When In1 Pd1 Sn1 (space group Ima2) is calculated with DFT-PBEsol (remark: without LO-TO splitting), the maximum zone-center phonon frequency (no LO-TO splitting) is 204 1/cm.